Computed values

Crystal & Symmetry & Case & Method & Remark & Lattice thermal conductivity at 200 K [W/(m K)] & Lattice thermal conductivity at 400 K [W/(m K)] & Lattice thermal conductivity at 600 K [W/(m K)] \\
\hline
zinc-blende Ge0.5Si0.5 & - & sodium in an interstitial position (Na_i), ordered approximant, net defect charge +1 e, 1×10²⁶ defects/m³, e-ph scattering omitted & HSE06 (partly with r2SCAN force constants) + T-matrix and Boltzmann transport & the same calculation in r2SCAN missed its lab check on dopants that give free carriers; the real, disordered material conducts heat much less well & 130 & 68.9 & 48.1 \\
AlN & - & arsenic atom occupying an aluminum lattice site (As_Al), direction-averaged, q = +2, n_def = 1e20 cm⁻³, carrier-phonon scattering not included & HSE06 (partly with r2SCAN force constants) + T-matrix and Boltzmann transport & the same calculation in r2SCAN missed its lab check on dopants that give free carriers; the defect's scattering is probably a little low & 276 & 136 & 93.4 \\
MgO & Fm-3m & Hf on Mg's site, charge +2, no free-carrier scattering, 1e20 defects/cm³ & HSE06 (partly with r2SCAN force constants) + T-matrix and Boltzmann transport & the same calculation in r2SCAN missed its lab check on dopants that give free carriers; the defect's scattering is probably a little low & 48.1 & 28.4 & 19.5 \\
β-Ga2O3 & C2/m & As on Ga's site, octahedral Ga site, charge +2, no free-carrier scattering, 1e20 defects/cm³, averaged over directions & PBEsol (partly with r2SCAN force constants) + T-matrix and Boltzmann transport & the same calculation in r2SCAN missed its lab check on dopants that give free carriers; the defect's scattering is probably a little low & 25.2 & 11.5 & 7.56 \\
GaAs & - & zinc atom occupying a gallium lattice site (Zn_Ga), charge state -1, free-carrier scattering neglected, defect concentration 1 × 10²⁰ cm⁻³ & HSE06 (partly with r2SCAN force constants) + T-matrix and Boltzmann transport & the same calculation in r2SCAN missed its lab check on dopants that give free carriers; the defect's scattering is probably a little low; the change in the bonds probably reaches beyond the atoms calculated & 62.8 & 30.1 & 19.3 \\
GaSb & - & silicon atom occupying a gallium lattice site (Si_Ga), charge state +1, free-carrier scattering neglected, defect concentration 1 × 10²⁰ cm⁻³ & PBEsol (partly with r2SCAN force constants) + T-matrix and Boltzmann transport & the same calculation in r2SCAN missed its lab check on dopants that give free carriers; the defect's scattering is probably a little low; the host's gap nearly or wholly closes in this functional & 39.0 & 18.2 & 11.1 \\
3C-SiC & No. 216 & oxygen atom occupying a carbon lattice site (O_C), 1 × 10²⁰ cm⁻³ defects in the +1 charge state, 1 unpaired electron each, excluding scattering by free carriers & HSE06 (partly with r2SCAN force constants) + T-matrix and Boltzmann transport & the same calculation in r2SCAN missed its lab check on dopants that give free carriers; the defect's scattering is probably a little low; leaves out scattering by the defect's spin or reorientation & 388 & 219 & 153 \\
AlSb & - & vacancy on the Sb sublattice, charge state +3, free-carrier scattering neglected, defect concentration 1 × 10²⁰ cm⁻³ & HSE06 (partly with r2SCAN force constants) + T-matrix and Boltzmann transport & the same calculation in r2SCAN missed its lab check on dopants that give free carriers; the defect's scattering is probably a little low; a lower structure may have been missed; this charge state may not be the stable one & 17.4 & 11.8 & 9.36 \\